Calculated properties

Within PBEsol on r²SCAN+rVV10 geometries, a Hf0.5Zr0.5O2(100) thin-film capacitor (tetragonal P42/nmc phase, Ir(110) electrodes, short-circuited) (8 cation planes thick, ordered alloy, clamped to the polar phase's lattice, pseudocubic indices, fourfold axis in the plane along the polar phase's long axis, fcc Ir strained to fit the film, abrupt single-domain model) (remark: not checked against measurements) is found to have an energy relative to the same capacitor with a polar film of 51 meV per formula unit and a part of the energy relative to the polar capacitor that comes from the two interfaces and the field of -0.09 J/m².